Simulation summary

Calculations on Sc₃P in Pnma, no. 62 (at the r2SCAN equilibrium geometry, lattice constants ordered c < a < b) with PBEsol + Boltzmann transport with a constant mean free path (remark: not checked against measurements) yield a transverse orbital magnetoresistance Δρ/ρ at Bλ = 100 T nm (averaged over three axes) of 3.6 %, a transverse orbital magnetoresistance Δρ/ρ at Bλ = 1000 T nm (averaged over three axes) of 89 %, an ordinary (orbital) longitudinal magnetoresistance averaged over three axes at a field–mean-free-path product of 100 T nm of 1.4 % and an ordinary (orbital) longitudinal magnetoresistance averaged over three axes at a field–mean-free-path product of 1000 T nm of 18 %.

With r²SCAN, we obtain for one hydrogen atom captured by a single vacancy in tungsten in Im3̄m, no. 229 (equilibrated vacancies, P_H₂ = 1 bar, provided no compound phase forms) (remark: not checked against measurements; it has a very soft mode at the vacancy, so its vibrations are rough) a base-10 logarithm of the solid solubility of hydrogen at 100 °C in atoms per matrix atom of -45.1, a base-10 logarithm of the solid solubility of hydrogen at 400 °C in atoms per matrix atom of -25.9 and a base-10 logarithm of the solid solubility of hydrogen at 800 °C in atoms per matrix atom of -16.9.

With ωB97M-V//ωB97X-D3(BJ), we obtain for gaseous SiF3Cl (name: chlorotrifluorosilane) a VIE of 13.27 eV, an adiabatic ionization energy of 12.57 eV and an EA (adiabatic) of 0.09 eV.

Calculations on a single gallium solute atom on a substitutional site 2.1 Å below the (0001) surface of ruthenium with rev-vdW-DF2 (remark: this method missed its lab check on pure metals) yield an E_form(Ga_Ru) with respect to GaH₃(g) − 3/2 H₂(g) and solid Ru of -1.57 eV and a segregation energy relative to the equivalent site 4.2 Å below the surface (negative if this site is favored) of -0.09 eV.

Calculations on InP (F-43m) with Se replacing 3.12% of the P atoms (6.1×10²⁰ cm⁻³) (periodic doping, neutral charge state, lattice vectors held at pristine r2SCAN+rVV10 values, SOC off) with r²SCAN (remark: not checked against measurements) yield a calculated E_g (undoped host) of 1.076 eV.

With r²SCAN + SOC + Boltzmann transport with a constant relaxation time, we obtain for Al₂Ag₃La in P6/mmm, no. 191 (r2SCAN-optimized geometry) (remark: the same calculation in r2SCAN missed its lab check on Hall coefficients for a constant mean free path) a low-field Hall coefficient R_0 for H ∥ a at T = 295 K of 0.111 ×10⁻¹⁰ m³/C, an initial slope dρ_H/dB of the ordinary Hall resistivity at 295 K for B ∥ c (negative if electron-like) of 5.40 ×10⁻¹⁰ m³/C and an ordinary R_H at 295 K (low-field limit, directional average, negative if electron-like) of 1.87 ×10⁻¹⁰ m³/C.

Calculations on OCHNCO/Cu(111) with detailed balance with unit sticking on optB88-vdW//rev-vdW-DF2 (remark: the same calculation in rev-vdW-DF2 missed its lab check on binding energies) yield a common logarithm of the desorption rate coefficient k_des in s⁻¹ at 200 °C of 8.9, a common logarithm of the desorption rate coefficient k_des in s⁻¹ at 300 °C of 10.5 and a common logarithm of the desorption rate coefficient k_des in s⁻¹ at 400 °C of 11.5.

With r²SCAN on r²SCAN+rVV10 geometries, we obtain for a Cl atom (in a molecule with no bond to the surface; bonded to Si; accepting an H bond from O) of intact adsorbed SiMe3Cl on OH-terminated amorphous Al₂O₃ (7.2 OH nm⁻²) (adsorbed at a surface density of 0.90 × 10¹⁴ per cm²) (remark: one small patch, and a learned potential made the glass; the surface is metastable, as it has a lower form; at best metastable, as a reacted form is lower) a ground-state Bader charge of Cl of -0.78 e, a Bader charge on Cl in the core-hole state, including the charge of the hole of 0.00 e and a change in adsorbate Bader electron population from the ground state to the core-hole state (overestimates electron transfer) of 0.08.

Calculations on a free-standing (001) film of 6 cation layers cut from monoclinic (P21/c) Hf0.5Zr0.5O2 (Hf and Zr in alternate planes, at -3% biaxial strain, bare) with HSE06 on r²SCAN+rVV10 geometries (remark: not checked against measurements; the k-mesh can miss a band edge) yield an electron affinity (EA) from the bulk conduction band minimum, higher-vacuum-level face of 3.13 eV and an electron affinity from the bulk CBM at the surface with the lower vacuum level of 3.03 eV.

With BEEF-vdW on rescaled rev-vdW-DF2 geometries, we obtain for a single phosphorus solute atom on a substitutional site 4.3 Å below the (111) surface of rhodium (remark: the same calculation in rev-vdW-DF2 missed its lab check on pure metals) an E_form(P_Rh) with respect to PH₃(g) − 3/2 H₂(g) and solid Rh of -0.22 eV.

With r²SCAN+rVV10, we obtain for a gain peak (mostly the N-H stretch of hydrogen-bonded NH bonded to two Si; the higher in wavenumber of 2 such) in the infrared difference spectrum (after less before, reacting groups only, field normal to the surface, 20 cm-1 line width) of the step N-H* + SiMe3Cl → N-SiMe2Cl* + CH4 on β-Si₃N₄(0001) with 6.0 NH₂/nm² and 6.0 NH/nm² (slab model with a cell area of 1.5 nm²) (remark: such values missed their lab check in r2SCAN+rVV10; the product may have lower forms) a vibrational frequency in the harmonic approximation of 3319 1/cm.

With RPBE//r²SCAN+rVV10, we obtain for the reaction O-H* + Ga(NMe2)3 → O-Ga(NMe2)2* + HNMe2 (first ligand exchange) on wurtzite ZnO(0001) with a bridging hydroxyl coverage of 5.6 OH/nm² (1.08 nm² simulation cell) (remark: not checked against measurements; the polar slab has an unscreened field) an adsorption energy before reaction (negative if bound) of -0.41 eV, a net reaction energy including product desorption, from separated reactants to separated products of -1.15 eV, a ΔE_rxn from the separated reactants to the separated products, at the most favourable site found of -1.26 eV, a reaction energy excluding product desorption (separated reactants to adsorbed products) of -1.26 eV and a desorption energy of the gaseous product of 0.11 eV.